Calculated properties

At the r²SCAN level, Ag$_4$Cu$_4$Rh [I4/mmm, No. 139] shows an enthalpy of formation of 0.2 eV per atom.

At the LDA level, a hafnium atom occupying a zirconium lattice site (Hf$_{\mathrm{Zr}}$) in AlNiZr [P$\bar{6}$2m, No. 189] (site fraction 1/9) (remark: doubtful: it includes the strain energy of another functional's geometry) shows a substitution energy of 0.0 eV.

According to PBEsol, a niobium atom occupying a scandium lattice site (Nb$_{\mathrm{Sc}}$) in Ir$_3$RuSc$_4$ [I4/mmm, No. 139] (site fraction 1/16) (remark: doubtful) has a substitution energy of 0.8 eV.

According to HSE06, a tin atom occupying a niobium lattice site (Sn$_{\mathrm{Nb}}$) in Ba$_4$Nb$_2$O$_9$ [P6$_3$/m, No. 176] (site fraction 1/4) has a calculated largest spacing between adjacent energy levels near the Fermi level of 4.797 eV, a calculated energy gap between occupied and unoccupied states of 0.199 eV, a net magnetic moment of the simulation cell (spin only) of 1 Bohr magnetons and a maximum site-projected spin moment of 0.220 Bohr magnetons.

According to LDA+U, F$_6$MoV [R$\bar{3}$, No. 148] (remark: doubtful) has a hole effective mass (harmonic mean over directions) of 7.045 mₑ.

At the PBEsol level, an aluminum atom occupying a zinc lattice site (Al$_{\mathrm{Zn}}$) (site 5 of 5) in ordered Mg$_{0.375}$Zn$_{0.625}$S$_{0.875}$Se$_{0.125}$ [P3m1, No. 156] (site fraction 1/15) shows a substitution energy of 1.0 eV.

According to r²SCAN, a neutral missing ruthenium atom (v$_{\mathrm{Ru}}$) (next to 4 Hf and 4 Sc) in HfRu$_3$Sc$_2$ [P$\bar{3}$m1, No. 164] (relative to the pure elements, supercell of 36 atoms) has an E$_{form}$ of 2.2 eV.

According to rVV10, ordered ReSe0.5Te1.5 [P-1, No. 2] has a bulk modulus B of 46 GPa.